Simulation summary

At the PET-MAD-S 1.6 (machine-learned potential) level, the (100) face of Ba3Pd2Ga2 [Immm, orthorhombic] (t_film = 4.3 Å) shows a surface energy of 0.66 J m⁻².
At the HSE06 level, a neutral O-site vacancy (site 8 of 8) in SrUSe2O8 [P-1, triclinic] (24 atoms/cell) shows a theoretical widest gap in the density of states around E_F of 1.959 eV and a theoretical ε(lowest unoccupied) − ε(highest occupied) of 1.757 eV.